According to r²SCAN, CuHg2BSe4 [#82] (300 K) has a cubic force at classical thermal amplitudes (% of harmonic) of 22, a percent 4-phonon contribution to τ⁻¹ of heat-carrying phonons of 29 and a Wigner coherence term as a percentage of total κL of 15.
According to HSE06 + spin-orbit coupling, CaMgIn4S8 [#160] has an undoped conductivity σ along lattice vector a divided by scattering time τ at 900 K of 0.00082 ×10¹⁸ per Ω m s and an intrinsic electrical conductivity in the c direction divided by the relaxation time at 900 K of 0.00091 ×10¹⁸ per Ω m s.
According to HSE06 + spin-orbit coupling, Cu2Ga2Te3S [#5] has a number density of carriers of each sign without doping at 900 K of 7.3e+15 per cm³.
At the PBEsol + spin-orbit coupling level, CaYPt2 [#123] shows a plasma frequency ωp of 5.8 eV, a Fermi-surface rms of the electron group velocity of 0.79 ×10⁶ m/s, an ω_log of 8.9 meV, an Allen–Dynes root-mean-square phonon frequency ω2 of 12 meV, a product λ⟨ω²⟩ of electron-phonon coupling strength and mean-square phonon energy of 35 meV² and a phonon energy ħω where cumulative λ(ω) reaches λ/2 of 7.9 meV.
According to r2SCAN and HSE06, NpO2(IO3) [#33] has a stiffness matrix element C44 of 58.9 GPa, a stiffness matrix element C55 of 15.9 GPa and a stiffness matrix element C66 of 21.8 GPa.
At the r2SCAN+rVV10 level, CsP7 [#57] (300 K) shows a Λ_median of heat-carrying phonons of 6.0 nm, a median velocity of the phonons responsible for heat conduction of 1.4 km s⁻¹ and a median lifetime of heat-carrying phonons of 4.5 ps.
According to r²SCAN, CdAsP [#24] has an index of refraction for a-polarized light of 3.528, an index of refraction for b-polarized light of 3.103 and a n (E ∥ c) of 3.306.
According to r²SCAN, Ti3ZnN [#63] has a pressure shift rate of the highest-frequency vibrational mode of 4.4 cm-1/GPa, a mode Grüneisen parameter of the highest-frequency phonon of 1.14, a lowest Grüneisen parameter among modes from 50 cm-1 upward of 0.9 and a bulk modulus B of 158 GPa.
According to r2SCAN + spin-orbit coupling, conduction electrons in ZnAlBS4 [#82] has a highest power factor normalised by the relaxation time at room temperature with a Seebeck coefficient of magnitude no less than 100 microvolts per K of 9.2 ×10¹⁰ W/(m K² s).
According to r²SCAN, CaSnF6 [#225] has a phonon frequency ω of the mode with the highest Raman intensity of 629 cm⁻¹, a percentage contribution of the strongest mode to the total integrated Raman intensity of 63, a Raman scattering efficiency of the most intense mode of 29 ×10⁻⁹ per cm per sr, a total Raman scattering efficiency of 45 ×10⁻⁹ per cm per sr and an average high-frequency dielectric constant ε∞ of 1.84.
At the r²SCAN level, K6MgO4 [#186] shows a largest electro-optic tensor element rij of 1.68 pm/V, a largest EO figure of merit n³r of 8.55 pm/V and a maximum electro-optic figure of merit n³r/ε (ε along the field) of 1.03 pm/V.
At the r2SCAN+U and HSE06 level, Ba6Y2Fe4O15 [#13] shows a maximum polar LO phonon wavenumber of 785 cm⁻¹.
According to HSE06, CeSc3(BO3)4 [R32] has an ε_inf of 3.31, a n of 1.82, an optical anisotropy Δn of 0.081, a normal-incidence reflectivity from ε∞ of 0.084 and an electronic contribution to the polarizability of 23.0 Å³ per formula unit.
According to r2SCAN+rVV10, GaSiTe [#166] (300 K) has a v_median of heat carriers along the axis of largest κ of 1.8 km s⁻¹ and a median τ of heat-carrying phonons along the κ_max direction of 80 ps.
At the r²SCAN level, Li3AmSb2 [#164] shows a mean vibrational wavenumber of the Li sublattice of 289 cm⁻¹, a mean vibrational wavenumber of the Am sublattice of 73 cm⁻¹ and a mean vibrational wavenumber of the Sb sublattice of 97 cm⁻¹.
At the r2SCAN + spin-orbit coupling level, BaNiO3-type barium titanium trisulfide (remark: The undoped crystal's own electrons and holes change the coefficient by 10 μV/K or more up to 10²⁰ per cm³ at 300 K, up to 10²⁰ at 600 K and up to 10²¹ at 900 K, and the second set's often at heavier doping and lower temperature too. Those values, of which some even have their sign reversed, hang on the overlap, and on giving electrons and holes the same relaxation time. r2SCAN can close a real gap. HSE06 gives these bands a gap of 0.17 eV) shows an undoped Seebeck coefficient at room temperature in the density-of-states scattering model of -17 μV/K, an undoped Seebeck coefficient at 600 K in the density-of-states scattering model of -37 μV/K and an undoped Seebeck coefficient at 900 K in the density-of-states scattering model of -49 μV/K.
At the r²SCAN level, Li3Gd(BO3)2 [P21/c] (at 300 K) shows a wavenumber below which modes carry 50% of the heat in a polycrystal with 100 nm grains of 58 cm⁻¹ and a wavenumber below which modes carry 90% of the heat in a polycrystal with 100 nm grains of 175 cm⁻¹.
At the r2SCAN+rVV10 level, TlTmTe2 [#166] shows an average self-force constant of Tl of 25 N/m, an average self-force constant of Tm of 96 N/m and an average self-force constant of Te of 77 N/m.
According to r2SCAN+U, NiGa2TeO6 [#15] has an average self-force constant of Ni of 184 N/m, an average self-force constant of Ga of 355 N/m, an average self-force constant of Te of 345 N/m and an average self-force constant of O of 228 N/m.
At the r2SCAN+rVV10 level, MgHg2CdTe4 [#121] shows a per cent change in a-axis length for a unit-cell volume change of 1 per cent of 0.33 and a percent change in lattice parameter c per 1% change in volume of 0.35.
According to r²SCAN, gadolinium indate [#62] has an rms displacement of O along the a axis at 298 K of 0.086 Å, an rms displacement of O along the b axis at 298 K of 0.109 Å and a u_rms,∥c(O, 298 K) of 0.091 Å.
According to r²SCAN, CuCd2(PO4)2 [P-1] (at 300 K) has a wavenumber below which modes carry 50% of the heat in a polycrystal with 100 nm grains of 60 cm⁻¹ and a wavenumber below which modes carry 90% of the heat in a polycrystal with 100 nm grains of 189 cm⁻¹.
At the r2SCAN + spin-orbit coupling level, Ba6AsP3 [#146] (remark: The undoped crystal's own electrons and holes change the coefficient by 10 μV/K or more up to 10¹⁸ per cm³ at 900 K, and the second set's often at heavier doping and lower temperature too. Those values hang on the gap, and on giving electrons and holes the same relaxation time. r2SCAN usually makes a gap too narrow. HSE06 gives these bands a gap of 1.43 eV) shows a number density of carriers of each sign without doping at 900 K of 1.6e+17 per cm³.
At the r²SCAN level, Li3Cu2O4 [C2/m] shows a formation energy per atom of -1.43 eV/atom.